First-principles data

When a C atom (in a molecule with no bond to the surface; bonded to H and 2 N; C-N 1.32 to 1.36 Å) of intact adsorbed 1,2,4-triazole on α-cristobalite SiO2(101) with 4.9 single silanols per nm² (coverage 0.61 per nm²) is calculated with r²SCAN ΔSCF on r²SCAN+rVV10 geometries (remark: not checked against measurements), the core-level C 1s binding-energy shift (relative to C bonded to H and 2 N in gaseous triazole, 1.32 and 1.36 Å from its heavy neighbours) is 0.42 eV, the initial-state part of the C 1s shift (relative to C bonded to H and 2 N in gaseous triazole, 1.32 and 1.36 Å from its heavy neighbours) is 1.26 eV and the final-state (screening) part of the C 1s shift (relative to C bonded to H and 2 N in gaseous triazole, 1.32 and 1.36 Å from its heavy neighbours) is -0.84 eV. When Al/Co-terminated CoAl(110) with adsorbed CH2CN is calculated with r²SCAN+rVV10//rev-vdW-DF2 (remark: the same calculation in rev-vdW-DF2 missed its lab check; the slab's lower magnetic state isn't used), the formation energy (against CH4(g), NH3(g) and H2(g)) is 2.64 eV. When an O atom (neighbours Ga at 1.94 Å (which has 5 O), Zn at 2.01 Å (4 O), In at 2.06 Å (4 O); 2.79 Å from the defect) at an O vacancy (charge 0; the missing O was bonded to 1 Ga and 2 Zn; nearest metals Ga at 1.4 Å, Zn at 1.8 Å, Zn at 1.9 Å, Ga at 2.9 Å and Ga at 3.0 Å) in amorphous InGaZnO4 (cooled at 3 K/ps) is calculated with r2SCAN (remark: not checked against measurements; a learned potential made the glass; with the core hole its sign may differ), the initial-state O 1s binding-energy shift (relative to its element's mean in the defect-free film) is -0.53 eV and the initial-state O 1s binding-energy shift (relative to the same atom without the defect) is -0.52 eV. When 7.6×10²⁰ cm⁻³ Te-doped SiC (polytype 3C, F-43m, Si-site dopant fraction 1.56%) (neutral dopants on a regular lattice, r2SCAN cell of the dopant-free crystal, SOC off) is calculated with r2SCAN (remark: the same calculation in HSE06 missed its lab check), the computed change in the band gap on doping (between the host-like band edges) is -0.084 eV. When polar orthorhombic (Pca21) ZrO2 with Gd on 3.12% of the cation sites and Ta on 3.12% of the cation sites (stress-free, one quasi-random Zr30GdTaO64 cell, uniform polarization reversal with the polar and spacer layers swapping roles) is calculated with r²SCAN+rVV10, the mean travel of the anions relative to the cations is 0.575 Å and the effective charge of an anion over its travel is -1.97 e. When the gas-phase reaction Ta(OMe)5 + SiH4 → TaH(OMe)4 + SiH3(OMe) is calculated with PBE0-D3(BJ) (remark: not checked against measurements; the saddle lies below the separated products), the activation enthalpy at 298 K (one step, from separated reactants) is 23.0 kJ/mol and the activation entropy at 298 K and 1 bar (one step, from separated reactants) is -165 J/(mol K). We ran r²SCAN+rVV10 on P42/nmc tetragonal Hf0.5Zr0.5O2, Ga on 6.25% of cation sites, compensating O vacancies on 1.56% of O sites (polar-phase (111) in-plane lattice, ε∥ = -1%, this phase in its lowest-energy epitaxial orientation, single quasirandom Hf15Zr15Ga2O63 supercell) (remark: the tetragonal cell is distorted, and is tetragonal only on average) and found that its mean Bader charge of Ga is 1.99 e, its mean Bader charge of Hf is 2.73 e, its mean Bader charge of Zr is 2.69 e and its mean Bader charge of O is -1.35 e. When the aqueous cleavage of the Si-O bond of Si(OSi(OH)3)(OH)2-OSi(OH)3 (a cluster model of SiO2) by OH⁻ (associative attack at 1 molar etchant, with 3 more water molecules included explicitly) is calculated with B3LYP-D4/C-PCM (remark: this method missed its lab check), the Gibbs energy rise at 25 °C (between the two points that set ωB97M-V's barrier) is 70.9 kJ/mol. We ran HSE06 on r²SCAN geometries on an O atom (bonded to 2 Ga and 1 Zn; 2.81 Å from the defect) at interstitial H (charge +1; as a hydroxyl; nearest metals Ga at 2.4 Å, In at 2.4 Å, Zn at 2.5 Å, Ga at 2.6 Å and Ga at 2.9 Å) in amorphous phase of In-Ga-Zn-O with 2:3:1 cation stoichiometry (remark: such values missed their lab check; a learned potential made the glass) and found that its quadrupole coupling C_Q of ¹⁷O is 4.47 MHz. We ran PBE0-D3(BJ)//ωB97X-D3(BJ) on the gas-phase dissociation RuH(PF3)4 → RuH(PF3)3 + PF3 (remark: not checked against measurements) and found that its bond dissociation energy at 0 K is 1.90 eV. When the reaction MoO2Cl2 → MoO2Cl* + Cl* on hydroxylated (0001) surface of wurtzite ZnO with 5.6 bridging OH groups per nm² (1.08 nm² supercell) is calculated with ωB97M-V//r²SCAN+rVV10 (remark: r2SCAN+rVV10 missed its lab check on barriers; a higher saddle may lie on the way; a lower path may exist; other bonds change too; the polar slab has an unscreened field), the transition-state energy (relative to the separated reactants) is -3.34 eV. We ran optB88-vdW//rev-vdW-DF2 on the elementary step C2H5* → C2H4* + H* at the Al/Sc-terminated (111) surface of Al3Sc (remark: not checked against measurements) and found that its reaction energy (each species adsorbed separately) is -0.01 eV.